{"formula": "Ti3Cu4Sn4", "sg": "P-42m", "xc": "DFT-r2SCAN", "formation enthalpy [eV/atom]": -0.17}
{"formula": "HfZrNi6", "sg": "P-6m2", "xc": "DFT-r2SCAN", "formation enthalpy [eV/atom]": -0.47}